DFT results

MgScGa (space group P31m), Sn replacing Ga (Sn_Ga) (next to 6 Mg and 3 Sc), 1 out of 9; r²SCAN; electronic density of states near the Fermi level (within about 0.4 eV): 0.507 states/eV per atom
ScNb2Si2 (space group P4/mbm), neutral Nb vacancy, 30-atom cell; r2SCAN+D3(BJ)+SOC; electronic density of states near the Fermi level (within about 0.4 eV): 0.557 states/eV per atom
TaNb6C2N5 (space group P-6m2); HISS+SOC; electronic density of states near the Fermi level (within about 0.4 eV): 0.281 states/eV per atom
SrCuBi (space group P63/mmc), (11-20) surface, 9.2 Å film; PBEsol; electron affinity: 3.26 eV